{"compound": "perovskite LaAlO3", "system": "(001) film at +3% biaxial strain, space group Imma, pseudocubic axes a ≤ b", "method": "PBEsol on r²SCAN+rVV10 geometries", "remark": "not checked against measurements", "average Born effective charge of La along the a axis [e]": 4.49, "mean Born charge of lanthanum in the b direction [e]": 4.49, "avg. La Born effective charge (BEC, cc component) [e]": 4.25, "average Born effective charge of Al along the a axis [e]": 2.96, "mean Born charge of aluminum in the b direction [e]": 2.96, "avg. Al Born effective charge (BEC, cc component) [e]": 2.92}